Simulation summary

r²SCANh gives Mg2Cd2SeTe3 in Amm2, #38 a calculated lowest direct band-gap energy E_dir of 2.210 eV and a median optical transition energy of 5.794 eV.
HISS gives C16H16N2Se4 in P-1, #2 a calculated lowest direct band-gap energy E_dir of 2.385 eV and a hole conductivity effective mass (directional harmonic mean) of 2.403 mₑ.